Simulation summary

* gas-phase ligand-exchange reaction W(CH3)6 + AlH3 → WH(CH3)5 + AlH2(CH3): r2SCAN-D4//ωB97X-D3(BJ) (ωB97X-V for some structures) (remark: not checked against measurements) relative enthalpy ΔH of the singlet TS in step 1 of 2 at 298 K (separated reactants as zero) -21.4 kJ mol⁻¹
* Fe_4 cluster on the clean GaN(10-10) surface, most stable configuration found, no reaction with the surface: DFT (PBEsol) (remark: the same calculation in r2SCAN+rVV10 missed its lab check; the intact adatom is only metastable; rests on an intact structure that is metastable against reacting with the surface; the flat form isn't level) binding energy per atom relative to isolated adatoms (positive = bound) 1.13 eV, detachment energy of one atom to an isolated adatom 1.36 eV
* reaction Mo(PhMe)2* → Mo(cyclo[C(CH2)CHCHCHCHCH])(PhMe)* + H* on Mo(110) precovered with 1.1 PhMe per nm², slab area 1.75 × 10⁻¹⁴ cm² per cell: harmonic transition-state theory on optB88-vdW//rev-vdW-DF2 (remark: the same calculation in rev-vdW-DF2 missed its lab check on clean surfaces' barriers; the barrier may be far too high, as the path may not begin at the reactant's lowest pose; any barrier to entering the layer is left out; may be too fast, as any rise to the separated fragments isn't counted) decadic logarithm of the reactive sticking coefficient at 300 °C in the absence of blocking by the layer 0.0
* non-crystalline In–Ga–Zn oxide with [In]:[Ga]:[Zn] = 2:3:1, O atom (bonded to 1 In and 2 Ga; 2.82 Å from the defect) at an O vacancy with one H 3.4 Å away (charge -1; as H on metal; the missing O was bonded to 2 In, 1 Ga and 1 Zn; the metals nearest to the vacant site are In at 1.5 Å, In at 1.8 Å, In at 2.6 Å, In at 2.8 Å and Ga at 3.4 Å): LAK on r2SCAN geometries (remark: such values missed their lab check; a learned potential made the glass; metals trap two of the electrons, and in HSE06 such forms are almost never as stable as charge +1) oxygen-17 quadrupolar coupling C_Q 4.45 MHz
* pristine Ta(110), ordered monolayer of the phosphonic acid C10H6F17O3P (R-PO(OH)2 → RPO3H* + ½ H2, R = 1H,1H,2H,2H-perfluorodecyl): r2SCAN+rVV10 on rev-vdW-DF2 geometries (remark: not checked against measurements; a small difference, which magnifies errors) ΔE per added molecule (2.61 → 3.26 molecules/nm², ΔE < 0 favorable) -3.9 eV, ΔE per added molecule (3.26 → 3.72 molecules/nm², ΔE < 0 favorable) -3.0 eV
* A-La2O3, vanadium-on-La substitution, charge +2, atom: O with 5 La at 2.40 to 2.85 Å, 3.6 Å from the defect: PBEsol ΔSCF on r2SCAN geometries (remark: such values missed their lab check) O 1s binding energy shift with respect to the corresponding site in the pristine bulk -0.10 eV, O 1s core-level binding energy shift relative to the average over O sites in the perfect crystal -0.36 eV
* gas-phase ligand-exchange reaction WH2Cl3 + AlH3 → WH3Cl2 + AlH2Cl: r2SCAN-D4//ωB97X-D3(BJ) (remark: not checked against measurements; a structure keeps a stray imaginary mode; strong spin-orbit coupling is left out) ΔrH(298 K) -55.5 kJ mol⁻¹
* β-Ga2O3 (C2/m), defect pair of interstitial Ga and a N-on-O substitution, charge +1, spin 1/2, on the O site with 3 Ga at a mean 1.87 Å, about Cs symmetry, nucleus: O with 3 Ga at 1.84 to 1.98 Å, 3.08 Å from the atom with the most spin, mean of 2 alike: hybrid DFT (HSE06) (remark: this charge is never the stable one) smallest-magnitude principal value of the ¹⁷O hyperfine tensor -65.6 MHz, ¹⁷O HFC principal value Aii (second largest in magnitude) -65.8 MHz, principal component of A(¹⁷O) with the largest absolute value -101 MHz, core contribution to the ¹⁷O Fermi contact term 8.59 MHz